{"formula": "m-hafnia", "case": "temperature: 300", "xc": "PET-OMAD", "largest principal value of the lattice thermal conductivity tensor at 300 K (machine learning interatomic potential, phonon BTE) [W/m-K]": 12.37, "smallest principal value of the MLIP-based BTE lattice thermal conductivity tensor at 300 K [W/m-K]": 9.27, "κ_ph anisotropy ratio (max/min, 300 K, MLFF + BTE)": 1.33, "mean phonon thermal conductivity κ_ph at 300 K for isotopically pure material (Boltzmann transport, machine-learned force field) [W/m-K]": 11.22, "MLIP-predicted mean relative line width of the phonon modes at 300 K from the Peierls-Boltzmann equation [%]": 1.5, "cutoff MFP giving half of the total lattice thermal conductivity at 300 K by the BTE with a machine-learned force field [nm]": 27.5}
{"formula": "TiFeOsSi", "sg": "P3m1", "case": "temperature: 300", "xc": "PET-OMat", "largest principal value of the lattice thermal conductivity tensor at 300 K (machine learning interatomic potential, phonon BTE) [W/m-K]": 14.93, "smallest principal value of the MLIP-based BTE lattice thermal conductivity tensor at 300 K [W/m-K]": 9.04, "κ_ph anisotropy ratio (max/min, 300 K, MLFF + BTE)": 1.65, "mean phonon thermal conductivity κ_ph at 300 K for isotopically pure material (Boltzmann transport, machine-learned force field) [W/m-K]": 13.38, "MLIP-predicted mean relative line width of the phonon modes at 300 K from the Peierls-Boltzmann equation [%]": 0.4, "cutoff MFP giving half of the total lattice thermal conductivity at 300 K by the BTE with a machine-learned force field [nm]": 30.8}